Simulation summary

Sr₂TiPbO₆ (space group P4/mmm, No. 123), P = 1.5 GPa by PBE => change in volume -1.090 %
GaN (gallium nitride), P = 8 GPa by PBEsol => change in volume -3.827 %
hcp Ir (space group P63/mmc), at 15 GPa by r2SCAN => change in volume -3.587 %
Bi₂O₃ (bismuth oxide) (space group P-3m1, No. 164), P = 1.5 GPa by PBE => change in volume -1.287 %
ReSTe (space group P-6m2, No. 187), P = 4 GPa by PBE+D3(BJ) => change in volume -6.537 %
CoAuCu (space group P3m1, No. 156), P = 10 GPa by PBE => change in volume -5.465 %
GeBi2S2Te2 (space group I-4m2), at 8 GPa by PBEsol => change in volume -11.50 %
Al₂SeS (space group R3m, No. 160), P = 4.5 GPa by PBE+D3(BJ) => change in volume -9.592 %
SrBi₂Ta₂O₉ (strontium bismuth tantalate) (space group I4/mmm, No. 139), P = 4 GPa by r2SCAN => change in volume -2.899 %
AlN (aluminum nitride), P = 2.5 GPa by PBEsol => change in volume -1.205 %
WTiO₄ (space group I-4m2, No. 119), P = 5 GPa by PBEsol (remark: doubtful: the cell may not be fully relaxed) => change in volume -2.723 %
Pb₃ZrHf₂O₉ (space group P4/mmm, No. 123), P = 2.5 GPa by LDA => change in volume -1.276 %
Hf2TiN2O (space group I4/mmm), at 16 GPa by PBEsol => change in volume -5.050 %
CsInO₂ (space group P6₃/mmc, No. 194), P = 16 GPa by PBEsol => change in volume -11.83 %
Cd2SSe (space group P3m1), at 2 GPa by PBEsol => change in volume -3.214 %
TaNbN₂ (space group P3m1, No. 156), P = 5 GPa by r2SCAN => change in volume -1.986 %